First-principles data

Calculations on a sheet of GeSe (-1.5% biaxial strain in its plane) with DFT-r2SCAN yield an ionization potential of 4.01 eV. Calculations on ordered Zr$_{0.5}$Ti$_{0.5}$O$_2$ (space group P$\bar{4}$m2, #115) (at 12 GPa) with DFT-PBEsol yield a frequency of the lowest Γ-point optical mode (negative values denote imaginary frequencies) of -125.3 cm^-1.